First-principles data

Calculations on Y2HfIr4Ga3 in P-4m2 with r2SCAN yield a permittivity at 633 nm (ε1) of 2.4 and a permittivity at 633 nm (ε2) of 17.
Calculations on Ru-99 Moessbauer spectrometry of Y₂RuSi₂ in C2/m, #12 with r2SCAN yield an isomer shift against Ru metal (Ru) of -0.28 mm/s, a quadrupole coupling (Ru) of -0.33 mm/s, a field gradient Vzz (Ru) of -4.26 ×10²¹ V/m² and a field gradient's asymmetry (Ru) of 0.93.
With r2SCAN+rVV10, we obtain for CIF₃ in Cmce, #64 an energy above hull of 191 meV/atom, a cohesive energy of 3.70 eV/atom, a density of 3.33 g/cm³ and a formation energy with spin-orbit coupling of -1.333 eV/atom.
With r2SCAN, we obtain for Sr₆ZnTc₂O₁₂ in C2/m, #12 an energy above hull of 0.0 meV/atom, a cohesive energy of 5.35 eV/atom and a density of 5.57 g/cm³.
Calculations on Na2HgF4 in I41/amd with r2SCAN yield an electrons per atom (filled shells, Hg 5d) of 9.9, a band centre from the valence band top (filled shells, Hg 5d) of -3.81 eV, an electrons per atom (filled shells, F 2p) of 5.8 and a band centre from the valence band top (filled shells, F 2p) of -2.10 eV.
With r2SCAN+rVV10, we obtain for LiPdCl₄ in P2₁/c, #14 a net moment of 0.00 μB/atom.
With GW (G₀W₀@r2SCAN), we obtain for BaAg₂SiSe₃S in P1, #1 a calculated band gap of 1.57 eV.
Calculations on CsRhPbH₆ in P3m1, #156 with r2SCAN yield a mean electron mass of 0.81 m_e.
With r2SCAN, we obtain for V₂Ni₆Ir in C2/m, #12 an interband ε2 (0.5 eV) of 90, an interband ε2 (0.75 eV) of 73, an interband ε2 (1 eV) of 55, an interband ε2 (1.25 eV) of 54, an interband ε2 (1.5 eV) of 58 and an interband ε2 (2 eV) of 44.
With r2SCAN+U+rVV10 shifted to the HSE06 gap, we obtain for AlVCl₆ in C2/c, #15 an onset of direct absorption at 1 per μm of 3.00 eV, a calculated onset above band gap of 0.12 eV, an onset of direct absorption at 10 per μm of 4.05 eV, a direct absorption at 589 nm of 0.00 per μm and an efficiency of an ideal solar cell 0.5 μm thick by direct absorption of 2.1 %.
With r2SCAN, we obtain for Ba₃Al₂Sn₂ in Immm, #71 an interband ε2 (3 eV) of 12 and an interband ε2 (5 eV) of 5.1.
Calculations on Rb₄ScPu₃S₈ in R-3m, #166 with r2SCAN+rVV10 yield an electrons per atom (filled shells, S 3p) of 4.8 and a band centre from the valence band top (filled shells, S 3p) of -3.00 eV.